| Crystal | Space group | Case | Functional | Calculated band gap [eV] |
|---|---|---|---|---|
| C6H8N10O10 | P-1, no. 2 | (010)-plane biaxial strain: -0.8% | PBEsol+D3(BJ) | 2.47 |
| AlInN4Y2 | C2/m, no. 12 | - | mTASK | 2.67 |
| H6LiMnTl2 | P-3m1, no. 164 | under an applied pressure of 6 GPa | PBEsol | 0.00 |
| As2NiSrTa | I-4m2, no. 119 | - | PBEsol | 0.00 |